Calculated properties

Lu2O3(0001) slab (#167), 4.9 Å film by HISS → computed band gap 3.69 eV [expt.: bulk Lu2O3 (Ia-3): band gap 5.5 eV]
FeCoSi(010) slab (#62), 7.4 Å film by DFT-LDA (remark: doubtful: it includes the strain energy of another functional's geometry) → surface energy 2.88 J/m2
Mg2IrZn2(100) slab (#15), 9.1 Å film by HSE (remark: doubtful: it includes the strain energy of another functional's geometry) → surface energy 0.98 J/m2
La5Ru2Ga (#69), Pb_Ga, 1 in 4 by rev-vdW-DF2 (remark: doubtful: it includes the strain energy of another functional's geometry) → substitution energy -0.18 eV
Y2SiS (#141) by SevenNet-l3i5 (machine-learned potential) → bulk modulus 74 GPa
BaMg2P2O8 (#147) by r2SCAN+D3(BJ)-ATM (remark: doubtful: it includes the strain energy of another functional's geometry) → formation energy -2.96 eV/atom
chalcopyrite ZnSnN2(110) slab, 6.7 Å film by HSE → ionization potential 6.09 eV
InSnCrF6 (#143), 2D slab, 2 layers by rev-vdW-DF2 → largest spin moment on one atom 2.815 μB